First-principles data

Q: What does harmonic transition-state theory on r2SCAN+rVV10//rev-vdW-DF2 give for the decomposition SiClI3* → SiI3* + Cl* over MnP-structured RhSi (011), Si termination, axes b < a < c (remark: the same calculation in rev-vdW-DF2 missed its lab check on barriers; the path may rise further; only an estimate, as no saddle converged; a reactant or product has no intact minimum)?
A: The log₁₀ of the forward rate constant kf (s⁻¹) at 200 °C is 10.8, the log₁₀ of the forward rate constant kf (s⁻¹) at 300 °C is 11.1, the log₁₀ of the forward rate constant kf (s⁻¹) at 400 °C is 11.3 and the log10 of the reaction probability per incident gas molecule at 300 °C is 0.0.

Q: What does HSE give for AuInLi2 in F-43m (crystal structure from r2SCAN)?
A: The specific Sharvin conductance, (001) plane is 0.779 ×10¹⁵ S/m², the specific Sharvin conductance, (110) plane is 0.756 ×10¹⁵ S/m² and the specific Sharvin conductance, (111) plane is 0.775 ×10¹⁵ S/m².

Q: What does ωB97M-V//ωB97X-D3(BJ) give for the gas-phase dissociation P(NCO)3 → P(NCO)2 + NCO (remark: not checked against measurements)?
A: The D_0 is 3.65 eV.

Task: estimate the transition-state theory on r2SCAN+rVV10 result for HfI4 adsorbed on bare Pt(111) (1.07 nm² cell, gas at 10 Pa) (remark: its electronic state is in doubt).
Answer: log10 θeq of the intact molecule at 250 °C, neglecting reactions 0.0